First-principles data

Crystal  System  Functional  Remark  a<sub>iso</sub>(²⁷Al) [MHz]  b(²⁷Al) = (A<sub>∥</sub> − A<sub>iso</sub>)/2 [MHz]
2H-aluminium nitride  point defect Si<sub>N</sub>, charge 0, spin 1/2, about C1 symmetry, nucleus: Al with 3 N at 1.88 to 1.89 Å and 1 Si at 2.25 Å, 2.25 Å from the atom with the most spin  DD-PBE0 on HSE06 geometries  the isotropic part lacks core polarization  -14.6  0.44
alpha-aluminum(III) oxide  O<sub>i</sub>–C<sub>Al</sub>, charge +2, spin 1/2, about C1 symmetry, nucleus: Al with 6 O at 1.85 to 1.99 Å, 1.86 Å from the atom with the most spin  PBEsol on HSE06 geometries  the isotropic part lacks core polarization  -15.9  1.22